{"compound": "ordered Ba0.25Sr0.75O", "space_group": "#221", "system": "+2% biaxial (001) strain at constant perpendicular cell length", "method": "LDA+SOC", "remark": "without LO-TO splitting", "highest phonon wavenumber at q = 0 (without LO–TO splitting) [1/cm]": 303}
{"compound": "PInO3", "space_group": "Cmc21", "method": "GGA-PBEsol", "m_e* [m₀]": 0.47}
{"compound": "LaHfNi2", "space_group": "Amm2", "method": "HSE", "formation energy per atom [eV per atom]": -0.26}
{"compound": "VBiO4", "space_group": "#5", "method": "r²SCAN", "median optical excitation energy [eV]": 6.567}
{"compound": "Lu2AgAsSe2", "space_group": "#119", "system": "lattice parameters set to AgIn2AsSe2 values", "method": "optB88-vdW", "remark": "without LO-TO splitting", "highest phonon wavenumber at q = 0 (without LO–TO splitting) [1/cm]": 212}
{"compound": "Al3BP3As", "space_group": "Pmm2", "system": "+1.5% biaxial strain in the (001) plane", "method": "HSE", "computed energy band gap [eV]": 1.52}
{"compound": "CuNiIr", "space_group": "#107", "system": "lattice parameters set to CoNiCu values", "method": "SevenNet-0 (machine-learned potential)", "remark": "without LO-TO splitting", "highest phonon wavenumber at q = 0 (without LO–TO splitting) [1/cm]": 302}
{"compound": "NiSr2BaS4", "space_group": "#15", "method": "HSE", "remark": "not the ground state", "net spin moment [Bohr magnetons per atom]": 0.25}
{"compound": "PbCs2ClI4Br", "space_group": "#107", "method": "r²SCAN", "average volume per atom [Å3/atom]": 43.3}
{"compound": "MgSc2SiO6", "space_group": "R-3", "method": "r2SCAN+D3(BJ)", "static relative permittivity": 15.9}
{"compound": "AgAlSiS4", "space_group": "I-4", "method": "N12", "elastic Debye temperature θ_D [K]": 301.8}
{"compound": "CoTa4Si", "space_group": "#97", "system": "+1.6% [110] uniaxial strain", "method": "HSE03+SOC", "average volume per atom [Å3/atom]": 15.8}
{"compound": "BaSrCu2S2F2", "space_group": "P4mm", "method": "BEEF-vdW", "bulk modulus B [GPa]": 56}
{"compound": "MgKRbCl4", "space_group": "#107", "method": "r²SCAN", "lattice parameter along the a axis [Å]": 4.966, "c lattice constant [Å]": 15.94, "density [g/cm^3]": 2.457, "average nearest-neighbour interatomic distance [Å]": 2.694}
{"compound": "ZrTi2AgN", "space_group": "P4/mmm", "system": "+2% uniaxial strain along [110]", "method": "r²SCAN", "average volume per atom [Å3/atom]": 15.5}
{"compound": "MgCu4Sn", "space_group": "F-43m", "method": "r2SCAN+rVV10", "D(E) averaged from about 0.2 eV below to about 0.2 eV above E_F [states/eV per atom]": 0.142}